SrAg2Se2 (P-3m1) by SevenNet-0 (machine-learned potential) => elastic constant C44 12.40 GPa, Poisson's ratio (Hill average) 0.357, longitudinal speed of sound in a polycrystal 3.286 km/s, transverse speed of sound in a polycrystal 1.549 km/s, elastic Debye temperature 176.9 K
AlPt2 (#225) by DFT (r2SCAN) => elastic constant C44 49.34 GPa, Poisson's ratio (Hill average) 0.357, longitudinal speed of sound in a polycrystal 4.335 km/s, transverse speed of sound in a polycrystal 2.045 km/s, elastic Debye temperature 271.5 K
PoAl2S4 (I4/m) by rVV10+SOC => elastic constant C44 16.89 GPa, Poisson's ratio (Hill average) 0.184, longitudinal speed of sound in a polycrystal 3.632 km/s, transverse speed of sound in a polycrystal 2.261 km/s, elastic Debye temperature 254.3 K
MnFe2Pt (I4/mmm) by MACE-MPA-0 (machine-learned potential) (remark: not the ground state; doubtful: it relaxed to a cell whose proportions differ from the given one's by over 8%) => elastic constant C44 105.3 GPa, Poisson's ratio (Hill average) 0.281, longitudinal speed of sound in a polycrystal 4.647 km/s, transverse speed of sound in a polycrystal 2.566 km/s, elastic Debye temperature 362.0 K
CdGeO6Te (#149) by SevenNet-l3i5+D3(BJ) (machine-learned potential) => elastic constant C44 36.42 GPa, Poisson's ratio (Hill average) 0.313, longitudinal speed of sound in a polycrystal 5.499 km/s, transverse speed of sound in a polycrystal 2.867 km/s, elastic Debye temperature 414.4 K
Cu2Ir2Pd (#166) by PET-OMat-S (machine-learned potential) => elastic constant C44 73.57 GPa, Poisson's ratio (Hill average) 0.304, longitudinal speed of sound in a polycrystal 4.773 km/s, transverse speed of sound in a polycrystal 2.534 km/s, elastic Debye temperature 351.6 K
AlGaS6Zn3 (#160) by DFT-PBEsol => elastic constant C44 24.86 GPa, Poisson's ratio (Hill average) 0.325, longitudinal speed of sound in a polycrystal 5.302 km/s, transverse speed of sound in a polycrystal 2.701 km/s, elastic Debye temperature 337.4 K
Al2In2PSb3 (#156) by PET-OMAD-S (machine-learned potential) => elastic constant C44 20.16 GPa, Poisson's ratio (Hill average) 0.309, Vickers hardness (empirical estimate) 3.315 GPa, longitudinal speed of sound in a polycrystal 4.058 km/s, transverse speed of sound in a polycrystal 2.134 km/s, elastic Debye temperature 230.5 K
CGa2O (#166) by DFT-PBEsol => elastic constant C44 55.74 GPa, Poisson's ratio (Hill average) 0.323, longitudinal speed of sound in a polycrystal 6.469 km/s, transverse speed of sound in a polycrystal 3.308 km/s, elastic Debye temperature 496.2 K
GeHInSr (#156) by MACE-MPA-0 (machine-learned potential) => elastic constant C44 30.17 GPa, Poisson's ratio (Hill average) 0.252, longitudinal speed of sound in a polycrystal 3.774 km/s, transverse speed of sound in a polycrystal 2.172 km/s, elastic Debye temperature 257.6 K
K2MgCdBi2 (P-4m2) by DFT-PBEsol => elastic constant C44 9.10 GPa, Poisson's ratio (Hill average) 0.261, longitudinal speed of sound in a polycrystal 2.661 km/s, transverse speed of sound in a polycrystal 1.514 km/s, elastic Debye temperature 156.4 K
ClFGdI (#160) by rVV10 => elastic constant C44 7.71 GPa, largest spin moment on one atom 6.876 μB, Poisson's ratio (Hill average) 0.299
Cu4Se4Ti (#121) by PET-OMat-S (machine-learned potential) => elastic constant C44 24.22 GPa, Poisson's ratio (Hill average) 0.326, longitudinal speed of sound in a polycrystal 3.995 km/s, transverse speed of sound in a polycrystal 2.032 km/s, elastic Debye temperature 248.9 K
Nb4Ru (#87) by PET-MAD-S 1.6 (machine-learned potential) => elastic constant C44 47.75 GPa, Poisson's ratio (Hill average) 0.327, longitudinal speed of sound in a polycrystal 4.872 km/s, transverse speed of sound in a polycrystal 2.470 km/s, elastic Debye temperature 319.6 K; vs experimental value: Nb0.8Ru0.2 (alloy, Im-3m): Debye temperature 330 K
Hg5S4Te (#82) by PET-OMat-S+D3(BJ) (machine-learned potential) => elastic constant C44 20.20 GPa, Poisson's ratio (Hill average) 0.378, longitudinal speed of sound in a polycrystal 3.006 km/s, transverse speed of sound in a polycrystal 1.333 km/s, elastic Debye temperature 148.2 K
Cl2Fr2K2O (#139) by PET-MAD-S 1.6 (machine-learned potential) => elastic constant C44 10.49 GPa, Poisson's ratio (Hill average) 0.201
Pt2NiIn (P4/mmm) by PET-OMat-S (machine-learned potential) => elastic constant C44 73.47 GPa, Poisson's ratio (Hill average) 0.344, longitudinal speed of sound in a polycrystal 4.142 km/s, transverse speed of sound in a polycrystal 2.019 km/s, elastic Debye temperature 270.7 K
Pb3SnTe4 (R-3m) by MACE-MPA-0 (machine-learned potential) => elastic constant C44 30.83 GPa, Poisson's ratio (Hill average) 0.272, longitudinal speed of sound in a polycrystal 2.948 km/s, transverse speed of sound in a polycrystal 1.649 km/s, elastic Debye temperature 167.4 K
Ru6TaW (#187) by PET-MAD-S 1.6 (machine-learned potential) => elastic constant C44 95.83 GPa, Poisson's ratio (Hill average) 0.327, longitudinal speed of sound in a polycrystal 5.173 km/s, transverse speed of sound in a polycrystal 2.624 km/s, elastic Debye temperature 361.3 K
P2Ru2Sr (#139) by PET-OMAD-S (machine-learned potential) => elastic constant C44 40.61 GPa, Poisson's ratio (Hill average) 0.234, longitudinal speed of sound in a polycrystal 4.972 km/s, transverse speed of sound in a polycrystal 2.929 km/s, elastic Debye temperature 370.9 K
AgF4Y (#123) by PET-MAD-S 1.6 (machine-learned potential) => elastic constant C44 25.68 GPa, Poisson's ratio (Hill average) 0.315, longitudinal speed of sound in a polycrystal 5.061 km/s, transverse speed of sound in a polycrystal 2.632 km/s, elastic Debye temperature 362.8 K
Al2Co3Cu (#99) by DFT (r2SCAN) (remark: doubtful) => elastic constant C44 137.2 GPa, Poisson's ratio (Hill average) 0.263, longitudinal speed of sound in a polycrystal 5.735 km/s, transverse speed of sound in a polycrystal 3.253 km/s, elastic Debye temperature 475.0 K
Cd4SnTe5 (#139) by PET-OMat-S (machine-learned potential) => elastic constant C44 16.99 GPa, Poisson's ratio (Hill average) 0.298, longitudinal speed of sound in a polycrystal 3.234 km/s, transverse speed of sound in a polycrystal 1.735 km/s, elastic Debye temperature 186.5 K
Ru4TaTi3 (#123) by PET-OMat-S (machine-learned potential) => elastic constant C44 88.72 GPa, Poisson's ratio (Hill average) 0.305, longitudinal speed of sound in a polycrystal 5.828 km/s, transverse speed of sound in a polycrystal 3.088 km/s, elastic Debye temperature 417.0 K
B2LaNRh2 (#139) by MACE-MPA-0 (machine-learned potential) => elastic constant C44 68.87 GPa, Poisson's ratio (Hill average) 0.310, longitudinal speed of sound in a polycrystal 6.096 km/s, transverse speed of sound in a polycrystal 3.198 km/s, elastic Debye temperature 458.9 K
LiSc2NbO6 (R3) by MACE-MPA-0 (machine-learned potential) => elastic constant C44 50.59 GPa, Poisson's ratio (Hill average) 0.239, longitudinal speed of sound in a polycrystal 6.554 km/s, transverse speed of sound in a polycrystal 3.839 km/s, elastic Debye temperature 553.3 K
AgCdZr2 (#123) by hybrid DFT (HSE06) => elastic constant C44 57.82 GPa
AuLaMgP2 (#156) by PET-OMAD-S (machine-learned potential) => elastic constant C44 29.97 GPa, Poisson's ratio (Hill average) 0.306, longitudinal speed of sound in a polycrystal 4.407 km/s, transverse speed of sound in a polycrystal 2.332 km/s, elastic Debye temperature 281.0 K
Na2SnF6 (sodium hexafluorostannate) (#162) by PET-MAD-S 1.6 (machine-learned potential) => elastic constant C44 40.94 GPa, Poisson's ratio (Hill average) 0.283, longitudinal speed of sound in a polycrystal 4.641 km/s, transverse speed of sound in a polycrystal 2.552 km/s, elastic Debye temperature 356.8 K
Al4As3B2Sb3 (#156) by DFT-PBEsol => elastic constant C44 29.66 GPa, Poisson's ratio (Hill average) 0.303, Vickers hardness (empirical estimate) 4.452 GPa, longitudinal speed of sound in a polycrystal 4.885 km/s, transverse speed of sound in a polycrystal 2.595 km/s, elastic Debye temperature 304.7 K
C2Hf4InSe (#187) by PET-OMAD-S (machine-learned potential) => elastic constant C44 96.07 GPa, Poisson's ratio (Hill average) 0.225, longitudinal speed of sound in a polycrystal 4.750 km/s, transverse speed of sound in a polycrystal 2.831 km/s, elastic Debye temperature 367.5 K
CdInPdRu (#216) by DFT-PBEsol => elastic constant C44 94.45 GPa, Poisson's ratio (Hill average) 0.326, longitudinal speed of sound in a polycrystal 4.707 km/s, transverse speed of sound in a polycrystal 2.389 km/s, elastic Debye temperature 314.2 K